First-principles data

F occupying the oxygen site in a-InGaZnO4 cooled from the melt at 3 K/ps (O site with d(O–Zn) = 1.99 Å and d(O–In) = 2.03, 2.05 Å in the defect-free cell) was studied in HSE06 (relaxed in HSE06) (remark: a learned potential made the glass; not checked against measurements; one site in one model), where its Fermi level, counted upwards from the conduction band minimum, at which the ion takes two electrons and parts into a neutral O vacancy and a distant ion (charge +1) equals 0.27 eV.